DFT results

At the DFT (PBEsol) level, Ru6GaSn [P-6m2] shows a net spin moment of 0.2 μB/atom.